compound & space group & case & method & remark & ΔE_sub [eV] \\
\hline
AlIn3As4 & Cm, #8 & substitutional iron on the aluminum site (site 2 of 2), site fraction 1/6 & r2SCAN+rVV10 & - & 1.96 \\
IrRu5Ti6 & Immm, #71 & substitutional manganese on the titanium site (next to 2 Ir and 6 Ru), site fraction 1/12 & r2SCAN+rVV10 & doubtful: it includes the strain energy of another functional's geometry & 0.85 \\
Pb2BaC2O6F2 & R-3m, #166 & substitutional indium on the lead site, site fraction 1/8 & MACE-MPA-0+D3(BJ) (machine-learned potential) & - & 1.07 \\
Ga5In3TeSe7 & P3m1, #156 & substitutional mercury on the gallium site (site 3 of 5), site fraction 1/15 & PBEsol+D3(BJ) & doubtful: it includes the strain energy of another functional's geometry & 0.71 \\
Al4GaAg2 & R-3m, #166 & substitutional lead on the silver site, site fraction 1/8 & MACE-MPA-0 (machine-learned potential) & - & 1.40 \\
CuPt2S4 & P2/m, #10 & substitutional zinc on the copper site, site fraction 1/4 & r²SCAN & - & -0.24 \\
Al4GaIn3P8 & P3m1, #156 & substitutional silicon on the gallium site, site fraction 1/4 & r²SCAN & - & 1.53 \\
potassium germyl & P2_1/m, #11 & substitutional tin on the germanium site, site fraction 1/6 & HSE06 & - & 0.36 \\
Al3Ru2 & I4/mmm, #139 & substitutional cadmium on the ruthenium site, site fraction 1/10 & r²SCAN & - & 2.52 \\
cubic Hf3N4 & I-43d & Ag substituting for Hf, 1 in 24 & HSE06 & doubtful: it includes the strain energy of another functional's geometry & 10.44 \\
MgTiAuAg & F-43m & Li substituting for Ag, 1 in 8 & SevenNet-0 (machine-learned potential) & - & -0.06 \\
MnSn2 & I4/mcm & Ta substituting for Sn, 1 in 16 & PBEsol & doubtful & 0.73 \\